monoclinic ZrO2 in P21/c, Pd on Zr's site, charge +1, spin 1/2, about C1 symmetry
functional: hybrid DFT (HSE06)
remark: a lower, rearranged state exists
sum of O atomic spin populations: 0.97 electrons
sum of Pd atomic spin populations: 0.05 electrons
sum of Zr atomic spin populations: -0.02 electrons